With hybrid DFT (HSE06), we obtain for CdAu2SiO4 (space group I-4, tetragonal) an E_f of -0.99 eV/atom.
With r²SCAN+rVV10, we obtain for Ag8Cu8Zn8Sn7OsSe32 (space group I-4) an atomic volume of 24.0 Å3/atom.
With DFT (r2SCAN), we obtain for the (112) surface of Ag2BeSiS4 (space group I-4) a surface energy σ of 0.56 J/m2.
With DFT (r2SCAN), we obtain for the (120) face of Nb5Se4 (space group I4/m, tetragonal) (remark: perhaps lowered by a distortion) a surface energy σ of 0.73 J/m2.
Calculations on MgFe2Ti2Sn(PO4)6 (space group R3, rhombohedral) with r²SCAN+U yield a density of 3.34 g/cc and a decomposition energy ΔEd (compound minus competing phases) of 53 meV/atom.
Calculations on the (100) face of Na2InAlTe4 (space group I-4, tetragonal) with the study of adsorption in HSE06+D4 (starting from r²SCAN's structures) yield an E_ads of CO (HSE06+D4) of -0.35 eV.
Calculations on SrAl2Ge2 (space group P-3m1, trigonal) with DFT (r2SCAN) yield an atomic volume of 23.1 Å3/atom.
Calculations on K2CaBr4 (space group Pbam, orthorhombic) with r²SCAN+rVV10 yield an atomic volume of 33.6 Å3/atom.
With HSEsol, we obtain for Zr3Pt3Sb4 (space group I-43d, cubic) an atomic volume of 20.3 Å3/atom.
Calculations on an interstitial H atom (H_i) in InAsS4 (space group I-4, tetragonal) with r²SCAN, against HSE06's band edges (remark: relaxed again to a volume 9% larger than its try's) yield a donor ionization energy of 1.32 eV, a depth ΔE of the deepest defect level from the closer of Ec and Ev of 1.32 eV, an acceptor level position above Ev of 1.72 eV and an E_f(H_i⁺, EF = E_VBM) of -0.54 eV.
With r²SCAN+rVV10, we obtain for a neutral vacancy on the Te sublattice (V_Te) in WTe4O5F20 (space group P-1, triclinic) (Te-rich) a defect formation enthalpy ΔHf of 11.58 eV.
Calculations on Hf2Mo2C3 (space group C2/m, monoclinic) with DFT (r2SCAN) yield a modulus of rigidity (G) of 131 GPa and a modulus of elasticity in tension of 328 GPa.
With DFT (r2SCAN), we obtain for NiSnP (space group P21/c) a modulus of rigidity (G) of 59 GPa and a modulus of elasticity in tension of 152 GPa.
With DFT (r2SCAN), we obtain for a neutral vacancy on the Se sublattice (V_Se) in Ho2ScSiSe2 (space group Immm, orthorhombic) (remark: 4f moments left out) a change in net spin moment caused by a single vacancy of 0.00 μB.
Calculations on Cu substituting for Pb (Cu_Pb) in Pb3ZrTi2O9 (space group Pmm2, orthorhombic) with r²SCAN, against HSE06's band edges yield a donor ionization energy of 2.57 eV, an acceptor level position above Ev of 2.22 eV, a depth ΔE of the deepest defect level from the closer of Ec and Ev of 1.17 eV, a peak emission energy Eem of the defect of 1.10 eV and a classical capture barrier of 0.27 eV.
With r²SCAN+rVV10, we obtain for the (010) face of Cd2ZnSe3 (space group Cc, monoclinic) an E_vac − E_VBM of 6.00 eV.
Calculations on the (12-1) face of Li4Bi2O5 (space group P-1, triclinic) with the study of adsorption in HSE06 (starting from r²SCAN's structures) yield a hydrogen adsorption energy calculated with the HSE06 hybrid functional of 0.50 eV.
With r²SCAN+rVV10, we obtain for PtTe2 (space group P-3m1, trigonal) a density of 9.95 g/cc, a decomposition energy ΔEd (compound minus competing phases) of -80 meV/atom, an E_coh per atom of 4.10 eV/atom and a DOS at EF of 0.41 per eV per atom. Experimentally, it has a density of 10.16 g/cm³ (moncheite).
Calculations on ZnTa2N4 (space group Fd-3m, cubic) with hybrid DFT (HSE06) yield a calculated energy band gap of 1.13 eV.
With DFT (r2SCAN), we obtain for Ga2SiS (space group I-42d, tetragonal) a density of 3.85 g/cc, a decomposition energy ΔEd (compound minus competing phases) of 51 meV/atom and an E_coh per atom of 3.66 eV/atom.
Calculations on Sn16Sb(BF4)7F28 (space group Cm, monoclinic) with r²SCAN+rVV10 yield an E_f of -2.68 eV/atom.
Calculations on ScZr3 (space group P63/mmc, hexagonal) with DFT (r2SCAN) yield a modulus of rigidity (G) of 47 GPa and a modulus of elasticity in tension of 118 GPa.
With DFT (r2SCAN), we obtain for the (110) face of Rh8Zn5B4 (space group Cmmm, orthorhombic) (slab: large) a H adsorption energy (r2SCAN) of -0.53 eV, a *CO adsorption energy ΔE from r2SCAN of -2.15 eV and a difference in adsorption energy (H minus CO) at the r2SCAN level of 1.62 eV.
With DFT (r2SCAN), we obtain for HfNiSi (space group Pnma, orthorhombic) an atomic volume of 14.4 Å3/atom.